Crystal & Symmetry & System & Method & Remark & Average electron effective mass [m_0] \\
\hline
SiH$_8$ & I$\bar{4}$m2, No. 119 & under 1 GPa & GLLB-SC & doubtful & 1.15 \\
KMnBiCl$_6$ & P312, No. 149 & - & TASK & doubtful & 2.16 \\
C$_6$HI$_2$N$_3$O$_6$ & C2, No. 5 & under 1.5 GPa & PBEsol+D3(BJ) & - & 3.31 \\
MgCdZn2S4 & R3m & - & TASK & - & 0.26 \\